Simulation summary

Pb3CdSnTe5 (R3m)
functional: SG4
calculated direct gap E_g,dir: 0.525 eV